Calculations on a bilayer of GaSe-type GaInSe2 (Se-Ga-In-Se from the bottom) on SnSe2 in AbC BccB stacking (atomic planes listed from the bottom, A/B/C for anions, layers strained to share one in-plane unit cell) with rev-vdW-DF2 with spin-orbit coupling (remark: not checked against measurements) yield a valence band maximum relative to the vacuum above (at 0.21 of the way from Γ to K) of -6.042 eV, a share of the valence band maximum on layer 1 from the bottom of 21 %, a share of the valence band maximum on layer 2 from the bottom of 79 %, a conduction band minimum relative to the vacuum above (at M) of -5.618 eV, a share of the conduction band minimum on layer 1 from the bottom of 95 % and a share of the conduction band minimum on layer 2 from the bottom of 5 %. With DFT (PBEsol), we obtain for α-In2Se3-type Ga2SSe2 QL, atomic order S-Ga-Se-Ga-Se (bottom first) (relaxed from polar initial positions, fourfold metal on the lower side, sixfold on the upper) (remark: not checked against measurements) a valence band maximum relative to the vacuum above of -5.865 eV and a conduction band minimum relative to the vacuum above of -5.191 eV. With optB86b-vdW, we obtain for the AbbA CbA-stacked ZrSSe/GaSe heterobilayer with ZrSSe on top (S-Zr-Se from the bottom) (atomic planes listed from the bottom, A/B/C for anions, layers strained to share one in-plane unit cell) (remark: not checked against measurements) a valence band maximum relative to the vacuum above of -5.981 eV and a conduction band minimum relative to the vacuum above of -5.338 eV. Calculations on SnSSe/ZrSe2 heterobilayer (top/bottom) in AbC/AcB stacking, upper layer S-Sn-Se bottom to top (atomic planes listed from the bottom, A/B/C for anions, layers strained to share one in-plane unit cell) with DFT (LDA) (remark: not checked against measurements; rough, as the gap is nearly or fully closed) yield a valence band maximum relative to the vacuum above of -5.367 eV and a conduction band minimum relative to the vacuum above of -5.317 eV. With optB86b-vdW, we obtain for a parallel bilayer of GaSe-type AlSe on PtSe2 in AbC BccB stacking (sites lettered from the bottom, anions in capitals, strained to a common lattice) (remark: not checked against measurements) a valence band maximum relative to the vacuum above of -5.519 eV and a conduction band minimum relative to the vacuum above of -4.317 eV. Calculations on a ZrSSe/ZrSe2 van der Waals bilayer in AbC BcA stacking, upper ZrSSe layer with S facing ZrSe2, Se facing vacuum and Zr in between (atomic planes listed from the bottom, A/B/C for anions, layers strained to share one in-plane unit cell) with rev-vdW-DF2 with spin-orbit coupling (remark: not checked against measurements; rough, as the gap is nearly or fully closed) yield a valence band maximum relative to the vacuum above (at Γ) of -5.606 eV, a share of the valence band maximum on layer 1 from the bottom of 99 %, a share of the valence band maximum on layer 2 from the bottom of 1 %, a conduction band minimum relative to the vacuum above (at M) of -5.542 eV, a share of the conduction band minimum on layer 1 from the bottom of 67 % and a share of the conduction band minimum on layer 2 from the bottom of 33 %. Calculations on a CuInP2S6-type monolayer of AgSbP2Se6 (relaxed from a polar start, dipole pointing down) with DFT (LDA) (remark: not checked against measurements) yield a valence band maximum relative to the vacuum above of -5.443 eV and a conduction band minimum relative to the vacuum above of -4.220 eV. With rev-vdW-DF2, we obtain for SnSSe/PtSe2 heterobilayer (top/bottom) in AbC/BaC stacking, upper layer Se-Sn-S bottom to top (atomic planes listed from the bottom, A/B/C for anions, layers strained to share one in-plane unit cell) (remark: not checked against measurements) a valence band maximum relative to the vacuum above of -6.098 eV and a conduction band minimum relative to the vacuum above of -5.608 eV. Calculations on an antiparallel bilayer of H-WTe2 on SnS2 in AbC AcA stacking (atomic planes listed from the bottom, A/B/C for anions, layers strained to share one in-plane unit cell) with DFT (LDA) (remark: not checked against measurements) yield a valence band maximum relative to the vacuum above of -5.090 eV and a conduction band minimum relative to the vacuum above of -4.830 eV. With rev-vdW-DF2 with spin-orbit coupling, we obtain for a bilayer of GaSe-type Ga2SSe (S-Ga-Ga-Se from the bottom) on HfS2 in AbC BaaB stacking (atomic planes listed from the bottom, A/B/C for anions, layers strained to share one in-plane unit cell) (remark: not checked against measurements) a valence band maximum relative to the vacuum above (at Γ) of -5.939 eV, a share of the valence band maximum on layer 1 from the bottom of 0.00 %, a share of the valence band maximum on layer 2 from the bottom of 100 %, a conduction band minimum relative to the vacuum above (at M) of -5.094 eV, a share of the conduction band minimum on layer 1 from the bottom of 99 % and a share of the conduction band minimum on layer 2 from the bottom of 1 %. With rev-vdW-DF2, we obtain for a bilayer of MoSiGeN4 (N-Ge-N-Mo-N-Si-N from the bottom) on MoSiGeN4 (N-Si-N-Mo-N-Ge-N from the bottom) in AbBcBbA CbBaBbC stacking (sites lettered from the bottom, anions in capitals) (remark: not checked against measurements) a valence band maximum relative to the vacuum above of -5.312 eV and a conduction band minimum relative to the vacuum above of -4.060 eV. With HSE06 on r²SCAN+rVV10 geometries, we obtain for a parallel bilayer of H-WTe2 on PtS2 in AbC BcB stacking (atomic planes listed from the bottom, A/B/C for anions, layers strained to share one in-plane unit cell) (remark: not checked against measurements) a valence band maximum relative to the vacuum above (at K) of -5.007 eV, a share of the valence band maximum on layer 1 from the bottom of 1 %, a share of the valence band maximum on layer 2 from the bottom of 99 %, a conduction band minimum relative to the vacuum above (at 0.70 of the way from Γ to K) of -4.163 eV, a share of the conduction band minimum on layer 1 from the bottom of 95 % and a share of the conduction band minimum on layer 2 from the bottom of 5 %.